Q: What does ωB97M-V//ωB97X-D3(BJ) give for the gas-phase dissociative ionization e⁻ + RhCp(SMe2) → Rh(SMe2) + Cp⁺ + 2 e⁻ (remark: not checked against measurements; a ground state's spin is unsure)?
A: The thermochemical reaction threshold ΔE(0 K) is 11.39 eV.

Q: What does r2SCAN-D4//ωB97X-D3(BJ) give for the gas-phase reaction e + HfF₂ → HfF + F⁺ + 2e (remark: not checked against measurements; the spin-orbit correction may lower a closed shell slightly too much)?
A: The thermochemical reaction threshold ΔE(0 K) is 24.38 eV.

Task: estimate the r2SCAN-D4//ωB97X-D3(BJ) result for the gas-phase dissociative ionization e⁻ + InMe2(acac) → InMe2⁺ + acac + 2 e⁻ (acac: acetylacetonato) (remark: not checked against measurements).
Answer: thermochemical reaction threshold ΔE(0 K) 9.91 eV

Q: What does ωB97M-V//ωB97X-D3(BJ) give for the gas-phase dissociative ionization e⁻ + TeHPh → TePh⁺ + H + 2 e⁻ (remark: not checked against measurements)?
A: The thermochemical reaction threshold ΔE(0 K) is 10.57 eV.

Q: What does ωB97M-V//ωB97X-D3(BJ) give for the gas-phase reaction e + TeOF₃ → TeF₃ + O⁺ + 2e (remark: not checked against measurements)?
A: The thermochemical reaction threshold ΔE(0 K) is 16.70 eV.

Task: estimate the r2SCAN-D4//ωB97X-D3(BJ) result for the gas-phase dissociative ionization e⁻ + MgH(NEtMe) → Mg(NEtMe) + H⁺ + 2 e⁻ (remark: not checked against measurements).
Answer: thermochemical reaction threshold ΔE(0 K) 16.46 eV

Q: What does PBE0-D3(BJ)//ωB97X-D3(BJ) give for the gas-phase dissociative ionization e⁻ + Zn(NHMe)2 → Zn(NHMe)⁺ + NHMe + 2 e⁻ (remark: not checked against measurements; a ground state's spin is unsure)?
A: The thermochemical reaction threshold ΔE(0 K) is 10.73 eV.

Task: estimate the B2GP-PLYP-D3(BJ)//ωB97X-D3(BJ) result for the gas-phase reaction e + BI₂ → BI + I⁺ + 2e (remark: not checked against measurements).
Answer: thermochemical reaction threshold ΔE(0 K) 12.52 eV